First-principles data

tetragonal BaCu$_{2}$O$_{2}$ (I4$_{1}$/amd, No. 141)
functional: r²SCAN
ε$_{elec}$ from r2SCAN: 5.51

trigonal NaSrLaF$_{6}$ (P3, No. 143)
functional: r²SCAN
ε$_{elec}$ from r2SCAN: 2.34

cubic Sc$_{2}$Ti$_{2}$O$_{7}$ (Fd$\bar{3}$m, No. 227)
functional: r²SCAN
ε$_{elec}$ from r2SCAN: 5.88

monoclinic SrTa$_{2}$O$_{6}$ (strontium metatantalate) (C2/c, No. 15)
functional: r²SCAN
ε$_{elec}$ from r2SCAN: 4.36

tetragonal Ga$_{2}$SnTe (I$\bar{4}$2d, No. 122)
functional: r²SCAN
ε$_{elec}$ from r2SCAN: 16.24

Cu2ZnSiSeS3 (Pc)
functional: r²SCAN
ε$_{elec}$ from r2SCAN: 7.08

wurtzite-derived Zn$_{3}$WN$_{4}$
functional: r²SCAN
ε$_{elec}$ from r2SCAN: 6.35

cubic Cu$_{3}$TaTe$_{4}$ (copper tantalum telluride) (P$\bar{4}$3m, No. 215)
functional: r²SCAN
ε$_{elec}$ from r2SCAN: 8.85